{"compound": "ordered InBr0.25Cl0.25I0.5", "space_group": "Cm", "method": "DFT-PBEsol", "mean separation ⟨d⟩ between chlorine and its 5 closest neighbors [Å]": 3.095, "mean separation ⟨d⟩ between bromine and its 5 closest neighbors [Å]": 3.149}